* amorphous In-Ga-Zn oxide (In:Ga:Zn = 1:1:2), O atom (bonded to 2 In, 1 Ga and 1 Zn at 1.93 to 2.30 Å), defect-free, quenched sample 5: r2SCAN (remark: such values missed their lab check; a learned potential made the glass) nuclear quadrupole coupling constant C_Q of ¹⁷O -2.17 MHz, asymmetry parameter of the nuclear quadrupole interaction 0.39
* amorphous indium gallium zinc oxide with an atomic ratio of In:Ga:Zn = 10:1:1, O atom (bonded to 3 In at 2.04 to 2.23 Å), quenched sample no. 3, free of defects: HSE06 on r²SCAN geometries (remark: such values missed their lab check; a learned potential made the glass) nuclear quadrupole coupling constant C_Q of ¹⁷O -3.53 MHz
* amorphous indium gallium zinc oxide with an atomic ratio of In:Ga:Zn = 4:2:3, O atom (bonded to 2 In, 1 Ga and 1 Zn at 1.93 to 2.18 Å), quenched sample no. 1, free of defects: HSE06 on r²SCAN geometries (remark: such values missed their lab check; a learned potential made the glass) nuclear quadrupole coupling constant C_Q of ¹⁷O 2.82 MHz
* amorphous indium gallium zinc oxide with an atomic ratio of In:Ga:Zn = 1:3:2, O atom (bonded to 2 Ga and 2 Zn; 3.27 Å from the defect) at an O vacancy holding one H (charge -1; as H on metal; the missing O was bonded to 2 Ga and 1 Zn; nearest metals Zn at 1.2 Å, Ga at 1.8 Å, Ga at 2.2 Å, Zn at 3.1 Å and Zn at 3.6 Å): LAK on r²SCAN geometries (remark: such values missed their lab check; a learned potential made the glass; metals trap two of the electrons, and in HSE06 such forms are almost never as stable as charge +1; includes a lasting rearrangement of the glass) nuclear quadrupole coupling constant C_Q of ¹⁷O 2.12 MHz
* gallium zinc oxide (amorphous, 1 Ga per 5 Zn), O atom (bonded to 1 Ga and 2 Zn; 2.93 Å from the defect) at an O vacancy holding one H (charge +1; as H on metal; the missing O was bonded to 1 Ga and 2 Zn; nearest metals Ga at 1.9 Å, Zn at 2.0 Å, Zn at 2.6 Å, Zn at 2.8 Å and Zn at 2.9 Å): r2SCAN (remark: such values missed their lab check; a learned potential made the glass; includes a lasting rearrangement of the glass) nuclear quadrupole coupling constant C_Q of ¹⁷O 4.39 MHz, asymmetry parameter of the nuclear quadrupole interaction 0.59
* amorphous InGaZnO4 (cooled at 3 K/ps), O atom (bonded to 1 In, 2 Ga and 1 Zn at 1.91 to 2.23 Å), defect-free, quenched sample 1: LAK on r²SCAN geometries (remark: such values missed their lab check; a learned potential made the glass) nuclear quadrupole coupling constant C_Q of ¹⁷O -2.82 MHz
* indium gallium oxide (amorphous, 1 In per 1 Ga), O atom (bonded to 2 In and 2 Ga at 1.94 to 2.34 Å), quenched sample no. 2, free of defects: LAK on r²SCAN geometries (remark: such values missed their lab check; a learned potential made the glass) nuclear quadrupole coupling constant C_Q of ¹⁷O 2.03 MHz
* amorphous indium gallium zinc oxide with an atomic ratio of In:Ga:Zn = 2:2:1, O atom (bonded to 1 In and 2 Ga at 1.85 to 2.12 Å), quenched sample no. 8, free of defects: LAK on r²SCAN geometries (remark: such values missed their lab check; a learned potential made the glass) nuclear quadrupole coupling constant C_Q of ¹⁷O 5.91 MHz
* amorphous In-Zn oxide (In:Zn = 1:5), O atom (neighbours Zn at 1.97 Å (which has 4 O), Zn at 1.98 Å (5 O), Zn at 2.07 Å (4 O), In at 2.16 Å (5 O); 2.86 Å from the defect) at an O vacancy (charge +2; the missing O was bonded to 2 In and 2 Zn; nearest metals In at 1.8 Å, Zn at 2.2 Å, Zn at 2.5 Å, In at 2.9 Å and Zn at 3.2 Å): LAK on r²SCAN geometries (remark: such values missed their lab check; a learned potential made the glass) nuclear quadrupole coupling constant C_Q of ¹⁷O -3.44 MHz, asymmetry parameter of the nuclear quadrupole interaction 0.36
* indium zinc oxide (amorphous, 1 In per 1 Zn), O atom (bonded to 2 In and 2 Zn at 2.08 to 2.21 Å), quenched sample no. 3, free of defects: r2SCAN (remark: such values missed their lab check; a learned potential made the glass) nuclear quadrupole coupling constant C_Q of ¹⁷O 1.55 MHz, asymmetry parameter of the nuclear quadrupole interaction 0.38
* amorphous indium gallium zinc oxide with an atomic ratio of In:Ga:Zn = 3:1:2, O atom (of a hydroxyl; neighbours In at 2.20 Å (which has 6 O), In at 2.23 Å (6 O), In at 2.27 Å (5 O); H at 0.999 Å; 1.0 Å from the defect) at interstitial H (charge +1; as a hydroxyl; nearest metals In at 2.6 Å, In at 2.6 Å, In at 2.7 Å, Ga at 2.8 Å and Ga at 2.9 Å): HSE06 on r²SCAN geometries (remark: such values missed their lab check; a learned potential made the glass) nuclear quadrupole coupling constant C_Q of ¹⁷O -4.23 MHz, asymmetry parameter of the nuclear quadrupole interaction 0.67
* glassy Ga2O3, O atom (bonded to 3 Ga; 2.38 Å from the defect) at an O vacancy holding two H (charge 0; as two H on metals; the missing O was bonded to 3 Ga; nearest metals Ga at 1.8 Å, Ga at 1.8 Å, Ga at 2.5 Å, Ga at 3.1 Å and Ga at 3.5 Å): LAK on r²SCAN geometries (remark: such values missed their lab check; a learned potential made the glass) nuclear quadrupole coupling constant C_Q of ¹⁷O 6.60 MHz
* amorphous indium gallium zinc oxide with an atomic ratio of In:Ga:Zn = 5:1:6, O atom (bonded to 2 In and 2 Zn; 2.60 Å from the defect) at interstitial H (charge +1; as a hydroxyl; nearest metals Zn at 2.5 Å, In at 2.6 Å, In at 2.7 Å, In at 3.1 Å and Ga at 3.2 Å): HSE06 on r²SCAN geometries (remark: such values missed their lab check; a learned potential made the glass) nuclear quadrupole coupling constant C_Q of ¹⁷O 4.50 MHz
* indium zinc oxide (amorphous, 2 In per 1 Zn), O atom (bonded to 4 In; 3.72 Å from the defect) at interstitial H (charge -1; as H on metal; nearest metals In at 1.8 Å, In at 1.9 Å, Zn at 2.9 Å, In at 3.0 Å and Zn at 3.4 Å): LAK on r²SCAN geometries (remark: such values missed their lab check; a learned potential made the glass; usually not the lowest form at this charge) nuclear quadrupole coupling constant C_Q of ¹⁷O -2.32 MHz
* amorphous indium gallium zinc oxide with an atomic ratio of In:Ga:Zn = 1:2:1, O atom (of a hydroxyl; neighbours Ga at 1.95 Å (which has 3 O), In at 2.14 Å (6 O); H at 1.008 Å; 1.01 Å from the defect) at interstitial H (charge -1; as a hydroxyl; nearest metals Ga at 2.4 Å, In at 2.5 Å, Ga at 2.8 Å, Ga at 2.9 Å and In at 3.0 Å): r2SCAN (remark: such values missed their lab check; a learned potential made the glass; it may ionize in a larger cell; metals trap two of the electrons, and in HSE06 such forms are almost never as stable as charge +1; includes a lasting rearrangement of the glass) nuclear quadrupole coupling constant C_Q of ¹⁷O 3.66 MHz, asymmetry parameter of the nuclear quadrupole interaction 0.60
* indium zinc oxide (amorphous, 1 In per 3 Zn), O atom (bonded to 3 In and 1 Zn at 2.16 to 2.28 Å), quenched sample no. 4, free of defects: HSE06 on r²SCAN geometries (remark: such values missed their lab check; a learned potential made the glass) nuclear quadrupole coupling constant C_Q of ¹⁷O -2.64 MHz
* indium gallium oxide (amorphous, 1 In per 5 Ga), O atom (bonded to 3 Ga; to 1 In and 2 Ga without the defect; 2.67 Å from the defect) at an O vacancy holding one H (charge -1; as H on metal; the missing O was bonded to 3 Ga; nearest metals Ga at 1.8 Å, Ga at 1.9 Å, Ga at 2.2 Å, Ga at 3.3 Å and Ga at 3.9 Å): HSE06 on r²SCAN geometries (remark: such values missed their lab check; a learned potential made the glass; metals trap two of the electrons, and in HSE06 such forms are almost never as stable as charge +1) nuclear quadrupole coupling constant C_Q of ¹⁷O 5.60 MHz
* amorphous In-Ga-Zn oxide (In:Ga:Zn = 4:1:1), O atom (bonded to 2 In and 2 Zn; 2.55 Å from the defect) at an O vacancy (charge +2; the missing O was bonded to 2 In, 1 Ga and 1 Zn; nearest metals Ga at 2.3 Å, In at 2.3 Å, In at 2.5 Å, Zn at 2.7 Å and In at 3.6 Å): LAK on r²SCAN geometries (remark: such values missed their lab check; a learned potential made the glass; includes a lasting rearrangement of the glass) nuclear quadrupole coupling constant C_Q of ¹⁷O 2.03 MHz
* gallium zinc oxide (amorphous, 1 Ga per 1 Zn), O atom (bonded to 2 Ga and 1 Zn; 2.86 Å from the defect) at interstitial H (charge +1; as a hydroxyl; nearest metals Ga at 2.4 Å, Ga at 2.5 Å, Ga at 2.5 Å, Zn at 2.6 Å and Zn at 2.7 Å): LAK on r²SCAN geometries (remark: such values missed their lab check; a learned potential made the glass) nuclear quadrupole coupling constant C_Q of ¹⁷O 5.17 MHz
* amorphous indium gallium zinc oxide with an atomic ratio of In:Ga:Zn = 2:1:2, O atom (bonded to 1 In, 1 Ga and 2 Zn at 1.90 to 2.18 Å), quenched sample no. 1, free of defects: HSE06 on r²SCAN geometries (remark: such values missed their lab check; a learned potential made the glass) nuclear quadrupole coupling constant C_Q of ¹⁷O -2.88 MHz
* amorphous indium gallium zinc oxide with an atomic ratio of In:Ga:Zn = 1:1:4, O atom (bonded to 1 In, 1 Ga and 1 Zn; to 2 In, 1 Ga and 1 Zn without the defect; 3.82 Å from the defect) at interstitial H (charge -1; as H on metal; nearest metals Zn at 1.7 Å, In at 1.8 Å, Zn at 2.6 Å, Ga at 3.2 Å and Zn at 3.2 Å): LAK on r²SCAN geometries (remark: such values missed their lab check; a learned potential made the glass; usually not the lowest form at this charge) nuclear quadrupole coupling constant C_Q of ¹⁷O 4.06 MHz
* glassy In2O3, O atom (bonded to 4 In; 3.07 Å from the defect) at interstitial H (charge -1; as H on metal; nearest metals In at 1.9 Å, In at 2.0 Å, In at 2.9 Å, In at 3.1 Å and In at 3.1 Å): LAK on r²SCAN geometries (remark: such values missed their lab check; a learned potential made the glass; usually not the lowest form at this charge) nuclear quadrupole coupling constant C_Q of ¹⁷O -2.03 MHz
* amorphous indium gallium zinc oxide with an atomic ratio of In:Ga:Zn = 2:1:1, O atom (bonded to 3 In and 1 Zn; 3.63 Å from the defect) at an O vacancy (charge 0; the missing O was bonded to 1 In, 1 Ga and 1 Zn; nearest metals Ga at 1.4 Å, In at 1.8 Å, Zn at 2.0 Å, In at 3.6 Å and In at 3.8 Å): r2SCAN (remark: such values missed their lab check; a learned potential made the glass) nuclear quadrupole coupling constant C_Q of ¹⁷O 3.20 MHz, asymmetry parameter of the nuclear quadrupole interaction 0.80
* indium zinc oxide (amorphous, 1 In per 2 Zn), O atom (bonded to 1 In and 3 Zn; 2.93 Å from the defect) at interstitial H (charge -1; as a hydroxyl; nearest metals Zn at 2.4 Å, Zn at 2.5 Å, In at 2.6 Å, In at 2.6 Å and In at 2.8 Å): HSE06 on r²SCAN geometries (remark: such values missed their lab check; a learned potential made the glass; it may ionize in a larger cell; metals trap two of the electrons, and in HSE06 such forms are almost never as stable as charge +1; includes a lasting rearrangement of the glass) nuclear quadrupole coupling constant C_Q of ¹⁷O 2.97 MHz